Calculated properties

Sb(CH3)(N3)2 [P-1]; r²SCAN+rVV10; first-neighbor distance r(C–H): 1.09 Å; smallest nitrogen–nitrogen separation d_min: 1.14 Å; first-neighbor distance r(Sb–C): 2.14 Å
Y3NiAg [C2/m, no. 12]; r²SCAN; intraband plasma frequency: 2.49 eV; root-mean-square Fermi velocity: 2.61 ×10⁵ m/s; product of electrical resistivity ρ and carrier mean free path λ: 22.6 ×10⁻¹⁶ Ω m²; smallest principal plasma frequency: 1.94 eV; maximum plasma frequency: 3.17 eV; product of resistivity and electron mean free path along the most favourable axis: 15.3 ×10⁻¹⁶ Ω m²
In15SnO24 [R-3, no. 148], Mössbauer signal from 119Sn nuclei; r²SCAN; isomeric shift of Sn referred to CaSnO3 or SnO2: 0.37 mm/s; quadrupole splitting ΔE_Q of Sn: -0.60 mm/s; principal component of the electric field gradient at the tin site: 7.29 ×10²¹ V/m²; η_Q(Sn): 0.00
Sc2RhAg [P4/mmm]; r²SCAN; principal component of the electric field gradient at the scandium site: -1.58 ×10²¹ V/m²; η_Q(Sc): 0.43; modulus of the scandium nuclear quadrupole coupling e²Qq/h: 8.43 MHz; highest pure quadrupole resonance frequency of scandium: 1.77 MHz; principal component of the electric field gradient at the rhodium site: -1.00 ×10²¹ V/m²; η_Q(Rh): 0.00